DFT results

Task: estimate the transition-state theory on ωB97M-V//r²SCAN+rVV10 result for the etch step (*O)2(*SiH)SiF + HF(g) + H2O(g) → (*O)2SiF2 + *SiH2 + H2O(g) (HF breaking the Si-Si dimer bond, with H2O as the proton's relay; O inserted in two of its back bonds) on (2×1) Si(100) with H on every dimer atom, one each (1.18 nm² cell) (remark: r2SCAN+rVV10 missed its lab check on barriers).
Answer: log10(k/s⁻¹) from the adsorbed state at 25 °C -11.7, log10(k/s⁻¹) from the adsorbed state at 250 °C -2.2 and log10(k/s⁻¹) from the adsorbed state at 600 °C 2.8

Task: estimate the transition-state theory on HSE06-D3(BJ)//r²SCAN+rVV10 result for the reaction O-Hf(C5H5)(NMe2)2* → O-HfH(C5H5)(NMe2)* + MeN=CH2 (β-hydride elimination; following O-H* + HfCp(NMe2)3 → O-Hf(C5H5)(NMe2)2* + HNMe2; the grafted Hf is bonded to one O of the surface) on OH-terminated α-cristobalite SiO2(101), 4.9 single SiOH/nm² (1.63 nm² cell) (remark: not checked against measurements; a lower path may exist; the products lie above the transition state).
Answer: common logarithm of the reaction rate constant over the barrier (s⁻¹) at T = 100 °C -14.9, common logarithm of the reaction rate constant over the barrier (s⁻¹) at T = 200 °C -9.0, common logarithm of the reaction rate constant over the barrier (s⁻¹) at T = 300 °C -5.2 and common logarithm of the reaction rate constant over the barrier (s⁻¹) at T = 400 °C -2.5

Task: estimate the transition-state theory on rev-vdW-DF2//r²SCAN+rVV10 result for the reaction Cl* + H* → HCl(g) (recombinative desorption) at neighbouring atoms of two dimers in one row (Si-Cl and Si-H) on Si0.5Ge0.5(001) 2×1 surface with spectator H adatoms away from the reaction site, its in-plane lattice fixed to that of Si (−2.0% strain) (2.36 nm² cell) (remark: r2SCAN+rVV10 missed its lab check on barriers; a lower path may exist; one random arrangement of the alloy; the products lie above the transition state; the saddle may be that of another motion).
Answer: common logarithm of the reaction rate constant over the barrier (s⁻¹) at T = 400 °C -7.0, common logarithm of the reaction rate constant over the barrier (s⁻¹) at T = 600 °C -2.2, common logarithm of the reaction rate constant over the barrier (s⁻¹) at T = 800 °C 0.7 and common logarithm of the reaction rate constant over the barrier (s⁻¹) at T = 1000 °C 2.8

Q: What does transition-state theory on HSE06-D3(BJ)//r²SCAN+rVV10 give for the reaction O-H* + CoCp2 → O-Co(C5H5)* + CpH (first ligand exchange) on hydroxylated alpha-Al2O3 (0001) surface with 15.3 bridging OH groups per square nanometre (1.37 nm² cell) (remark: r2SCAN+rVV10 missed its lab check on barriers; a higher saddle may lie on the way; a lower path may exist; a spin crossing wasn't calculated; its electronic state is in doubt; the path was followed in a higher electronic state)?
A: The log10(k/s⁻¹) from the adsorbed state at 100 °C is -16.5, the log10(k/s⁻¹) from the adsorbed state at 200 °C is -10.3, the log10(k/s⁻¹) from the adsorbed state at 300 °C is -6.3 and the log10(k/s⁻¹) from the adsorbed state at 400 °C is -3.4.